Simulation summary

According to HSEsol, Cd4SSeTe2 (space group Cm) has a theoretical band gap of 0.90 eV.
According to DFT (PBEsol), CsY2TlS4 (space group P-6m2) (on the lattice of CsY2TlSe4) has a theoretical band gap of 1.99 eV.